Computed values

According to HSE06-D3(BJ), the band of the bend of OH bonded to Hf and Si (the lower in wavenumber of 2 such; one mode per cell) at the reacting site before the step (O)2HfCl2* + H2O → (O)2HfCl(OH)* + HCl (earlier: HfCl4 binds at O-H and loses Cl as HCl, then the grafted group loses Cl as HCl to another O-H) on amorphous SiO2 with a surface OH density of 4.1 nm⁻² (1.5 nm² cell) (remark: such values missed their lab check in r2SCAN+rVV10; one small patch, and a learned potential made the glass; less sure, as it couples to atoms that were held) has a harmonic wavenumber of 506 1/cm. According to rev-vdW-DF2, the band of the bend of OH bonded to Ga and In (one mode per cell) at the reacting site after the step O-H* + O-SiMe2(NMe2)* → (O)2SiMe2* + HNMe2 (earlier: SiMe2(NMe2)2 binds at O-H and loses NMe2 as HNMe2) on amorphous InGaZnO4 with a surface OH density of 6.9 nm⁻² (1.2 nm² cell) (remark: such values missed their lab check in r2SCAN+rVV10; one small patch, and a learned potential made the glass; the product may have lower forms) has a harmonic wavenumber of 957 1/cm. According to r²SCAN+rVV10, a gain peak (mostly the symmetric Ge-H stretch of GeH3 bonded to Si) in the infrared difference spectrum (after less before, reacting groups only, field normal to the surface, 20 cm-1 line width) of the step Ge2H6(g) → GeH3* + GeH3* (at two neighbouring top atoms (bare Si and bare Si)) on otherwise H-covered Si(111) (1.2 nm² cell) (remark: the product may have lower forms) has a harmonic wavenumber of 2124 1/cm. At the r²SCAN+rVV10 level, a loss peak (mostly the O-H stretch of OH bonded to two Hf) in the infrared difference spectrum (after less before, reacting groups only, field normal to the surface, 20 cm-1 line width) of the step O-H* + SiMe3(NMe2) → O-SiMe3* + HNMe2 on amorphous HfO2 with a surface OH density of 6.7 nm⁻² (1.2 nm² cell) (remark: such values missed their lab check in r2SCAN+rVV10; one small patch, and a learned potential made the glass; the product may have lower forms) shows a harmonic wavenumber of 3855 1/cm. According to r²SCAN+rVV10, the band of the free N-H stretch of hydrogen-bonded NH2 bonded to Hf and Si (one mode per cell) at the reacting site before the step N-HfCl(NH2)2* + NH3 → N-Hf(NH2)3* + HCl (earlier: HfCl4 binds at N-H and loses Cl as HCl, then NH3 replaces the grafted group's Cl with NH2, releasing HCl (twice)) on β-Si3N4(0001) with 6.0 NH2 and 6.0 NH per nm² (1.5 nm² cell) (remark: such values missed their lab check in r2SCAN+rVV10) has a harmonic wavenumber of 3461 1/cm and an ω_harm (D in place of H) of 2531 1/cm. At the r²SCAN+rVV10 level, the band of the wag of NH2 bonded to two Ru (2 modes per cell) at the reacting site after the step N2H4 → NH2* + NH2* (N2H4 dissociates at its N-N bond) on clean Ru(0001) (1.0 nm² cell) (remark: such values missed their lab check in r2SCAN+rVV10; the product may have lower forms) shows an intensity-weighted band center in the harmonic approximation of 701 1/cm and an ω_harm (D in place of H) of 540 1/cm.